- amorphous Zn38Ga35In27 oxide: r²SCAN+rVV10 (remark: a learned potential made the glass) Born effective charge averaged over Ga atoms 2.90 e, Born effective charge averaged over In atoms 3.19 e, Born effective charge averaged over O atoms -2.04 e, Born effective charge averaged over Zn atoms 2.14 e
- amorphous Si35B30C35 (density 2.308 g/cm³): r²SCAN+rVV10 (remark: a learned potential made the glass; this method failed its lab check; its conductivities tend to be low) Allen–Feldman thermal conductivity κ_AF at 300 K 1.02 W/m·K, thermal diffusivity at 300 K 0.522 mm²/s
- amorphous 56.2Al2O3·32.8ZrO2·10.9SrO: r²SCAN (remark: a learned potential made the glass) dielectric constant κ (static) 11.170
- amorphous Si0.86B0.14O0.291N1.093: r²SCAN+rVV10 (remark: a learned potential made the glass) specific heat capacity in the harmonic approximation at 500 K 0.986 J/g·K, specific heat capacity in the harmonic approximation at 600 K 1.06 J/g·K